r2SCAN meta-GGA gives intermetallic MgLaPt$_{4}$Al$_{2}$(11-20) surface (R-3m, #166) (film 8.6 angstroms in thickness) a mean density of states in a window of roughly ±0.2 eV centred on E$_{F}$ of 0.410 states/eV per atom.

r2SCAN meta-GGA gives intermetallic Ca$_{9}$In$_{4}$(101) surface (I4/m, #87) (film 14.7 angstroms in thickness) a mean density of states in a window of roughly ±0.2 eV centred on E$_{F}$ of 0.678 states/eV per atom.